Q: What does PBEsol give for Cd2Mg2SSe3 (P3m1) (remark: without LO-TO splitting)?
A: The highest-frequency Γ mode without LO–TO splitting is 349 cm-1.

Q: What does PET-MAD-S 1.6 (machine-learned potential) give for ordered Rh3As1.5P0.5 (Fmm2) (remark: doubtful: the cell and its end members may not have kept one structure)?
A: The excess enthalpy over a mechanical mixture of P-4m2 Rh3P2 and P-4m2 Rh3As2 is 2.322 meV/atom.

Q: What does PET-OMAD-S (machine-learned potential) give for ordered In1.5Al0.5P (Ibam)?
A: The atomic volume is 23.0 Å³/atom.

Task: estimate the PET-OMAD-S (machine-learned potential) result for AgAlSiSe4 (I-4).
Answer: bulk modulus 37 GPa